{"compound": "a Ga dangling bond (backed by three N) near the interface of SiO2 on the polar faces of GaN", "system": "0.7 Å into the GaN from interface 1, the Ga face, (0001), of GaN against SiO2, total charge 0, reaction: Ga-H + HF → Ga-F + H2", "method": "RPBE", "remark": "one path at one site in one model; the H2 is bound to the site; an end point may not be fully relaxed; more than one step, with one saddle converged; not checked against measurements", "activation energy of the forward reaction [eV]": 0.34}
{"compound": "LiNbO3 (lithium niobate)", "space_group": "R3c, No. 161", "system": "structure type LiNbO3, uniaxial strain ⊥ (11-20), laterally clamped", "method": "r2SCAN", "remark": "not checked against measurements", "theoretical strength σ_th without Poisson contraction (uniaxial strain, first Cauchy stress peak) [GPa]": 10.2, "engineering tensile strain at peak stress [%]": 7.5, "ratio of theoretical strength to longitudinal modulus": 0.049}